- the transition state for diffusion of S into the Al-terminated θ-CuAl2(001) surface, 1.4 S atoms/nm², between its most stable site on the surface and that 2.15 to 5 Å deep: rev-vdW-DF2 (remark: rough, as the saddle is mainly a motion of other atoms) lower transverse-mode frequency of sulfur in the rigid-lattice approximation 227 cm⁻¹, S vib. freq. (fixed host, higher of 2 modes ⊥ to path) 248 cm⁻¹
- interstitial S in the subsurface of Si-terminated CoSi2(111), 2.0 S/nm², most stable site at depth ≤ 2.58 Å: rev-vdW-DF2 (remark: metastable, as a structure with a displaced host atom lies over 1 eV lower) frozen-host frequency of the lowest-lying of the three vibrational modes of the sulfur atom 310 cm⁻¹, ν_mid(S) (middle of 3 modes, fixed host) 320 cm⁻¹, largest of the three sulfur vibration frequencies in the rigid-lattice approximation 357 cm⁻¹
- S* on Mo(110), 1.8 sulfur atoms per square nanometre, energetically most favourable site: rev-vdW-DF2 frozen-host frequency of the lowest-lying of the three vibrational modes of the sulfur atom 40 cm⁻¹, ν_mid(S) (middle of 3 modes, fixed host) 246 cm⁻¹, largest of the three sulfur vibration frequencies in the rigid-lattice approximation 319 cm⁻¹
- interstitial S atom beneath the tetragonal MoSi2(112) surface with Si termination, S areal density 1.2 nm⁻², energetically preferred site between 2.15 and 4.3 Å deep: rev-vdW-DF2 (remark: metastable, as a structure with a displaced host atom lies over 1 eV lower) frozen-host frequency of the lowest-lying of the three vibrational modes of the sulfur atom 277 cm⁻¹, ν_mid(S) (middle of 3 modes, fixed host) 375 cm⁻¹, largest of the three sulfur vibration frequencies in the rigid-lattice approximation 499 cm⁻¹